First-principles data

According to DFT-PBE, tetragonal ordered In0.5Ga0.5S (space group P4/mmm, no. 123) has a formation energy per atom of -0.37 eV atom⁻¹.
According to GW (G0W0@PBE), ZrSnS3Se (space group P3m1) (at 6 GPa) has a calculated minimum vertical band gap of 1.791 eV.
According to DFT-PBEsol, tetrataenite (NiFe) (ε_biax = -1.5% in the (001) plane) has a lattice strain perpendicular to the (001) planes of 1.507 %.
According to PET-OMAD-S (machine-learned potential), orthorhombic TiPO4 (space group Cmcm, no. 63) (+1% (010) biaxial strain, out-of-plane dimension fixed) has an E(ε) − E(0) of 2.003 meV per atom and a mean in-plane stress σ∥ (positive = tensile) of 2.984 GPa.
At the PET-OMat-S (machine-learned potential) level, hexagonal Ni3AgCuIn (space group P-6m2, no. 187) (remark: without LO-TO splitting) shows an ω_max(Γ) of 241 cm⁻¹.
At the DFT-PBEsol level, Pb3Se2Te (space group Immm) shows a calculated minimum vertical band gap of 0.351 eV.
At the DFT (LDA) level, a sheet of NbW2S6 (+1.2% uniaxial strain along a shortest lattice vector) shows a resulting in-plane strain in the transverse direction of -0.269 %.
At the DFT-PBEsol level, rhombohedral ordered CuIn0.5Al0.5O2 (space group R-3m, no. 166) ([0001] axis strained by +3%, remaining dimensions unchanged) (remark: doubtful) shows an axial stress under uniaxial loading (tensile positive) of 12.73 GPa.
According to PBE+D3(BJ), WMoS2Se2 (space group P-6m2) (+0.5% uniaxial strain along [1-100]) has a cell volume per atom of 18.5 Å^3/atom.
According to PET-OMat-S+D3(BJ) (machine-learned potential), monoclinic Bi3SbSeTe5 (space group Cm, no. 8) (ε_biax = +2% in the (100) plane) has a cell volume per atom of 33.0 Å^3/atom.
According to DFT-PBE, orthorhombic ZrNbN2 (space group Imma, no. 74) has a density of states within about 0.4 eV of the Fermi energy of 0.408 states/eV per atom.
According to PET-OMat-S (machine-learned potential), monoclinic ordered Hf0.75Zr0.25N (space group C2/m, no. 12) has a formation energy per atom of -1.82 eV atom⁻¹.